Computed values

Q: What does transition-state theory on r2SCAN+rVV10 give for the reaction Ru(tmm)(CO)3 → Ru(tmm)(CO)2* + CO (Ru(tmm)(CO)3 = tricarbonyl(trimethylenemethane)ruthenium) at a full inhibitor layer of 2,2,6,6-tetramethyl-3,5-heptanedione (enol) (bound by Hthd + OH* → C11H19O2* + H2O; 1.4 per nm²) on amorphous SiO2 surface bearing 4.1 OH groups per nm² (lateral cell area 1.45 nm², under 10 Pa of gas) (remark: not checked against measurements; an unconfirmed saddle; one patch of a glass that a learned potential made; the reference layer relaxed to a lower form; the slab has a lower form; with estimated vibrations)?
A: The Arrhenius parameter Ea for the rate constant from the adsorbed state at 250 °C is 2.20 eV, the log10 A (s⁻¹), reaction from the adsorbed state, 250 °C is 11.9, the log10 of the forward rate constant from the adsorbed state (s⁻¹) at 250 °C is -9.3, the log10 of the backward rate constant (s⁻¹) at 250 °C is 8.0 and the log10 γ (γ = reaction probability per collision) at 250 °C is -22.6.